[B2GP-PLYP-D3(BJ)//ωB97X-D3(BJ)] gaseous BF(OH)2, name: fluorodihydroxyborane (remark: not checked against measurements): vertical ionization energy = 12.84 eV, ionization energy (adiabatic) = 12.24 eV
[transition-state theory on rev-vdW-DF2//r²SCAN+rVV10] (111) surface of silver carrying 0.9 Cl per nm² on the terrace, etch step *Ag + *Cl → AgCl(g) (the Ag is an adatom, and takes Cl from the terrace), surface unit cell of 1.15 nm² (remark: not checked against measurements; the products lie above the transition state; the saddle may be that of another motion): decimal logarithm of the rate constant for surmounting the barrier (s⁻¹) at T = 25 °C = 11.1, decimal logarithm of the rate constant for surmounting the barrier (s⁻¹) at T = 250 °C = 11.6, decimal logarithm of the rate constant for surmounting the barrier (s⁻¹) at T = 600 °C = 11.9
[r²SCAN] monoclinic ZrO2 (P21/c), N on O's site next to a vacancy of O, in its lowest form at each charge (remark: not checked against measurements): lowest principal value of the elastic dipole tensor for q = +1, EF = E_VBM (positive = expansive) = -2.7 eV, middle eigenvalue of the elastic dipole tensor, charge state +1, EF at the valence band maximum (positive for lattice expansion) = 2.4 eV, largest elastic dipole eigenvalue at charge +1, Fermi energy at the valence-band maximum (positive if the lattice expands) = 3.1 eV
[rev-vdW-DF2 on r²SCAN+rVV10 geometries] amorphous Si4O5N2, one Xe atom, at one cell's bottleneck, in a ring of 7 Si, 2 N and 5 O atoms, centred 1.6 Å from the nearest atom of the undisturbed glass, closest contact Xe to O 2.56 Å (remark: not checked against measurements; a learned potential made the glass): activation energy of permeability (peak of the lowest-barrier path across the glass, gas-phase reference) = 5.41 eV, migration energy Em (deepest site to the peak of the lowest-barrier path across the glass) = 4.70 eV
[r²SCAN-D4//ωB97X-D3(BJ)] gas-phase dissociative electron attachment e⁻ + Sn(OH)(Me-amd) → Sn(OH)⁻ + Me-amd, Me-amd: N,N'-dimethylacetamidinato (remark: not checked against measurements): Eth (thermochemical, 0 K) = 2.39 eV
[PBEsol] 2H-MoS2 (P63/mmc), interstitial H next to interstitial H, 2H polytype, at the measured lattice, charge 0, Ci symmetry: bond length r(H–H) in the defect center = 0.782 Å
[LAK on r²SCAN geometries] amorphous In-Ga-Zn oxide (In:Ga:Zn = 1:2:1), In atom (neighbours O at 2.05, 2.15, 2.16, 2.17, 2.31 and 2.42 Å; nearest metal Zn at 3.13 Å; 4.06 Å from the defect) at an O vacancy (charge +1; the missing O was bonded to 3 Ga; nearest metals Ga at 1.8 Å, Ga at 1.8 Å, Ga at 2.4 Å, Ga at 3.3 Å and Zn at 3.4 Å) (remark: not checked against measurements; a learned potential made the glass; the isotropic part lacks core polarization; this form is never the stable one in HSE06): a_iso(¹¹⁵In) = 12.7 MHz, principal hyperfine parameter Aii of ¹¹⁵In (smallest in magnitude) = 11.6 MHz, ¹¹⁵In A-tensor principal value (middle by absolute value) = 12.2 MHz, ¹¹⁵In A-tensor principal value (largest by absolute value) = 14.5 MHz
[PBE0-D3(BJ)] gaseous SiHCl3: Si-L bond length (L bound through H) = 1.468 Å, Si-L bond length (L bound through Cl) = 2.030 Å, IAO partial charge of the central Si atom = 1.02 e, Bader charge of the central Si atom = 2.89 e
[r²SCAN+rVV10] free-standing (01-11) film of 6 cation layers cut from hexagonal (P-3m1) La2O3, 2×1 slab supercell, top and bottom each binding 1 H2O per 55 Å² cell, (hkl) in the 3.9 × 3.9 × 6.1 Å setting (remark: not checked against measurements; sensitive to the arrangement of H; the k-mesh can miss a band edge): ionisation energy (mean of both faces) = 5.24 eV, electron affinity E_vac − EC (avg. of both sides) = 1.08 eV, calculated band gap (counting any surface states) = 4.16 eV
[rev-vdW-DF2] C_In in free-standing monolayer InSe: thermodynamically stable charge state with the Fermi level at mid-gap = 1 e
[r²SCAN+rVV10] anatase-type TiO2 with Ti-site co-doping by 1 Y and 1 V per 8 formula units, energetically most favorable arrangement found, no external stress, Cm space group, axes of the anatase parent cell with a ≤ b (remark: this method missed its lab check; functionals give different space groups; the cell is polar, so this may be a frozen ferroelectric's response): soft TO mode frequency for E ∥ a = 37 1/cm, soft-mode frequency (E ∥ b) = 106 1/cm, ω_soft (E ∥ c) = 185 1/cm, relative contribution of the soft mode to the lattice dielectric constant along a = 0.85, soft-mode fraction of the ionic dielectric constant along b = 0.17, soft-mode fraction of the ionic dielectric constant along c = 0.30
[B2GP-PLYP-D3(BJ)//ωB97X-D3(BJ)] gaseous WF4(NH2)⁻, triplet, anion of: amidotetrafluorotungsten (remark: the singlet is spin-contaminated, so the true gap is probably about twice this): electronic energy of the singlet state with respect to the triplet state = 0.29 eV
[HISS] quartz (silica) (P3221), O self-interstitial, μ_tot(q = -1) = 1 μB, μ_tot(q = -2) = 0 μB, q = -1 in a metastable atomic configuration (remark: such values missed their lab check): Franck–Condon energy EFC in final charge state -1, from the ground-state geometry of initial charge state -2 = 2.03 eV, electron–phonon coupling strength (Huang–Rhys factor) in charge state -1, from the geometry of charge state -2 = 60, energy of the effective phonon mode at charge -1, 1D configuration coordinate for the -1/-2 transition = 30 meV, Franck–Condon energy EFC in final charge state -2, from the ground-state geometry of initial charge state -1 = 2.31 eV, electron–phonon coupling strength (Huang–Rhys factor) in charge state -2, from the geometry of charge state -1 = 65, energy of the effective phonon mode at charge -2, 1D configuration coordinate for the -1/-2 transition = 32 meV
[r²SCAN+rVV10//rev-vdW-DF2] dissociation of adsorbed Al(CH3CH(CH2)CH3)I into adsorbed AlI and CH3CH(CH2)CH3 on Al-terminated Al3Ti(110) (remark: the same calculation in rev-vdW-DF2 missed its lab check; the top lies below the separated reactants or products): intrinsic activation energy of the surface step, from the adsorbed reactant = 0.51 eV
[RPBE//rev-vdW-DF2] RuCl(CO)3* + AlH3Cl* → RuHCl(CO)3* + AlH2Cl* on Ru(0001) (remark: this method puts whole depositions too far uphill; a ligand is bound by another atom than usual): ΔEr (each adsorbed species calculated separately) = 0.53 eV
[HSE06 ΔSCF on r²SCAN+rVV10 geometries] (2×1)-reconstructed Si(100) surface with each dimer atom capped by one H, Si atom (in C4H12NSi; bonded to 2 H and N, and to Si of the surface) of the adsorbed product of the step Si-H* + SiH2(NEt2)2 → Si-SiH2(NEt2)* + HNEt2, θ = 0.85 nm⁻² (remark: its lab check passed, but had no case like this; the product may have lower forms): Si 2p3/2 binding energy (referenced to the vacuum level of the adsorbate-free surface, calibrated to one measured line) = 104.94 eV, EB(Si 2p3/2) − EB(substrate Si 2p3/2) = 1.03 eV
[B3LYP-D4/C-PCM] the fourth transition state in the aqueous cleavage of the Si-N bond of Si(NH2)3-N(CH3)2 (a cluster model of SiCN) by water (helped by H3PO4), 3 further explicit waters, etchant at 1 mol/L, associative path; at this point: Si-O breaks: Si–N(leaving group) distance = 1.966 Å, magnitude of the imaginary vibrational frequency = 106 1/cm
[r²SCAN] amorphous indium zinc oxide with an atomic In:Zn ratio of 1:1, O atom (bonded to 2 In and 2 Zn; 2.87 Å from the defect) at interstitial H (charge +1; as a hydroxyl; nearest metals Zn at 2.2 Å, Zn at 2.4 Å, Zn at 2.5 Å, In at 2.6 Å and In at 2.7 Å) (remark: not checked against measurements; a learned potential made the glass; includes a lasting rearrangement of the glass; without the cell's charged background, about 0.2 eV higher per unit of positive charge; with the core hole its sign may differ): O 1s binding energy shift in the initial-state approximation, relative to the O mean in the pristine film = 0.04 eV, initial-state O 1s core-level shift (CLS) from the same atom's binding energy in the pristine structure = 0.01 eV
[r²SCAN+rVV10] clean GaN(000-1)-(2×2) with Ga adatoms, neutral Be atom on Ga's site, surface cell area 1.05 nm² (remark: the polar slab has an unscreened field): Bader charge of the Be atom (in an adatom's place) = 1.72 e, Bader charge of the Be atom (in the second atomic layer) = 1.73 e, Bader charge of the Be atom (in the fourth atomic layer) = 1.73 e, Bader charge of the Be atom (in the sixth atomic layer) = 1.73 e
[r²SCAN ΔSCF] amorphous In-Ga-Zn oxide (In:Ga:Zn = 1:3:2), O atom (neighbours Ga at 1.82 Å (which has 4 O), Zn at 1.89 Å (4 O), In at 2.10 Å (5 O); 2.66 Å from the defect) at interstitial H (charge -1; as H on metal; nearest metals Zn at 1.8 Å, In at 1.9 Å, Ga at 2.7 Å, In at 3.2 Å and Ga at 3.2 Å) (remark: not checked against measurements; a learned potential made the glass; usually not the lowest form at this charge; without the cell's charged background, about 0.2 eV higher per unit of positive charge): ΔEB(O 1s) with respect to the pristine-film O average = -0.76 eV
[harmonic transition-state theory on r²SCAN+rVV10//rev-vdW-DF2] surface reaction BCl(ads) → B(ads) + Cl(ads) on Co(0001) (remark: the same calculation in rev-vdW-DF2 missed its lab check on barriers): 200 °C forward rate constant, log10(k/s⁻¹) = 2.4, 300 °C forward rate constant, log10(k/s⁻¹) = 4.1, 400 °C forward rate constant, log10(k/s⁻¹) = 5.3, log₁₀(k_−1/s⁻¹), reverse step, per site with θ = 1 for each reacting adsorbate, T = 300 °C = 6.3
[ωB97M-V/C-PCM//B3LYP-D4] the aqueous cleavage of the Si-Si bond of Si(SiH3)2(OH)-SiH3 (a cluster model of silicon) by HF2⁻, 3 further explicit waters, etchant at 1 mol/L, associative path (remark: this method missed its lab check): Gibbs free energy of the reactant complex relative to the separated reactants at 25 °C = 21.3 kJ/mol, Gibbs energy of activation Δ‡G for TS1 measured from the isolated reactants (formation of the Si-F bond, 25 °C) = 52.6 kJ/mol, Gibbs energy change from the separated reactants to the first intermediate (adduct) at 25 °C = 41.5 kJ/mol, Gibbs free energy of the second intermediate (bond cleaved, new group on the central atom) relative to the separated reactants at 25 °C = 61.2 kJ/mol, ΔG‡ of TS3 (step with 2 H transfers) with respect to the separated reactants at 25 °C = 67.9 kJ/mol, Gibbs energy ΔG of the post-reactive complex relative to the reactants at infinite separation (25 °C) = -91.7 kJ/mol
[r²SCAN on r²SCAN+rVV10 geometries] amorphous Si3N4 with 4.3 NH2 and 4.3 NH per nm², C atom (bonded to H, N and C; one of 2 alike) of intact adsorbed pyridine, coverage 0.86 per nm² (remark: one small patch, and a learned potential made the glass; the surface is metastable, as it has a lower form; less sure, as electrons probably drifted into a level that the hole pulls down): Bader charge of C with the core hole (hole charge included) = -0.70 e, adsorbate Bader electron gain in the core-hole state (overstates charge transfer) = 0.20
[r²SCAN] wurtzite gallium nitride, pair made of the H interstitial and a P-on-N substitution, lowest-energy structure taken separately for each charge (remark: not checked against measurements): lowest principal value of the elastic dipole tensor for q = -1, EF = E_VBM (positive = expansive) = 19.9 eV, middle eigenvalue of the elastic dipole tensor, charge state -1, EF at the valence band maximum (positive for lattice expansion) = 20.2 eV, largest elastic dipole eigenvalue at charge -1, Fermi energy at the valence-band maximum (positive if the lattice expands) = 26.9 eV